Computed values

Crystal & Space group & System & Functional & Lowest optical phonon at the zone centre (negative if imaginary) [cm⁻¹] \\
\hline
Ta$_{2}$Co$_{2}$Ir$_{3}$Rh & Fmmm, orthorhombic & - & DFT-r2SCAN & 66.25 \\
ordered Cd$_{0.375}$Zn$_{0.625}$S$_{0.75}$Se$_{0.25}$ & P3m1, trigonal & - & DFT-PBEsol & 21.30 \\
Mn$_{5}$Fe & P$\bar{6}$2m, hexagonal & strained +2.25% in shear between [11$\bar{2}$0] and [1$\bar{1}$00] & MEAM (force field) & 112.0 \\
TiAuCuZn & F-43m & - & DFT-PBEsol & 110.0 \\